Calculated properties

[PBEsol] VMoGe4 in Cmme, 2 + 2 superlattice: density of states within about 0.4 eV of the Fermi level = 0.373 states/eV per atom, shear modulus (Hill average) = 128.5 GPa, Young's modulus (Hill average) = 305.7 GPa, Poisson's ratio (Hill average) = 0.190, longitudinal speed of sound in a polycrystal = 6.353 km/s, transverse speed of sound in a polycrystal = 3.932 km/s
[WC] NiAs-type IrSn in P63/mmc: density of states within about 0.4 eV of the Fermi level = 0.443 states/eV per atom
[r2SCAN+D3(BJ)] Hf2Zr2RuRh3 in Amm2, 1 + 1 superlattice: density of states within about 0.4 eV of the Fermi level = 0.426 states/eV per atom
[MS2] B2 RhAl: density of states within about 0.4 eV of the Fermi level = 0.322 states/eV per atom
[r²SCAN] HfNi2Si2 in I4/mmm: density of states within about 0.4 eV of the Fermi level = 0.519 states/eV per atom
[MS-B86bl] Zr2Fe in I4/mmm: density of states within about 0.4 eV of the Fermi level = 1.094 states/eV per atom, spin polarisation near the Fermi level = 2.82 %, largest spin moment on one atom = 1.308 μB
[r²SCAN] Zr2Ir4SnSi in Amm2, 1 + 1 superlattice: density of states within about 0.4 eV of the Fermi level = 0.533 states/eV per atom
[r²SCAN] B2 NiGa in Pm-3m: density of states within about 0.4 eV of the Fermi level = 0.439 states/eV per atom
[LDA] MgCdC3 in P2/m, 1 + 1 superlattice: density of states within about 0.4 eV of the Fermi level = 0.052 states/eV per atom
[rev-vdW-DF2] rock-salt HfN in Fm-3m: density of states within about 0.4 eV of the Fermi level = 0.298 states/eV per atom
[rSCAN] NbWB4 in R-3m, 2 + 2 superlattice: density of states within about 0.4 eV of the Fermi level = 0.249 states/eV per atom
[LDA] NbMoS4 in R3m, 1 + 1 superlattice: density of states within about 0.4 eV of the Fermi level = 0.380 states/eV per atom